Computed values

Crystal & Space group & System & Theory & Result \\
\hline
Ta2TiC3 (010) & Immm & 8.9 Å thin film & WC & density of states within about 0.2 eV of the Fermi level 0.261 states/eV per atom \\
TiNi2Al & Fm-3m & neutral Ti vacancy, 32-atom cell, from the pure elements & MACE-MPA-0 (machine-learned potential) & formation energy 2.5 eV \\